Computed values

According to r2SCAN+U+rVV10, tetragonal CrCuF$_8$ in I4/m (remark: the magnetic order is undecided) has a net magnetic moment μ of 0.10 μB/atom. At the r2SCAN+rVV10 level, La2VTe4 in Imma shows a net magnetic moment μ of 0.00 μB/atom. At the r2SCAN+rVV10 level, monoclinic Bi$_2$FeW in C2/m (remark: the magnetic order is undecided) shows a net magnetic moment μ of 0.67 μB/atom. At the r2SCAN+rVV10 level, orthorhombic CuSeS$_3$ in P2$_1$2$_1$2$_1$ shows a net magnetic moment μ of 0.00 μB/atom. At the r2SCAN+U level, monoclinic VSiF$_7$ in C2/c (remark: the magnetic order is undecided) shows a net magnetic moment μ of 0.22 μB/atom. At the r²SCAN level, hexagonal Sn$_4$GaMn$_3$Zr$_3$ in P6$_3$/mmc (remark: the magnetic order is undecided) shows a net magnetic moment μ of 0.93 μB/atom. At the r²SCAN level, cubic AlOsReTa in F$\bar{4}$3m shows a net magnetic moment μ of 0.00 μB/atom. At the r²SCAN level, triclinic Mo$_2$SrO$_6$ in P1 shows a net magnetic moment μ of 0.00 μB/atom.